## orthorhombic ordered Sr0.5Ca0.5PdAl3 in Amm2, orthorhombic
PBEsol results
mean atomic volume: 20.0 Å3/atom

## triclinic ordered BeSiP1.5As0.5 in P1, triclinic, P1 order with 58% unlike pairs
PBEsol results
mean atomic volume: 17.1 Å3/atom

## monoclinic Ti2NbSiGe5 in C2, monoclinic
HSE06 results
mean atomic volume: 15.4 Å3/atom

## Ni7Sn in Fm-3m, at 4.5 GPa
r2SCAN results
N(E) within ~0.2 eV of EF: 0.997 states/eV per atom
spin polarisation near the Fermi level: -65.47 %
max. atomic spin moment ms: 0.834 μB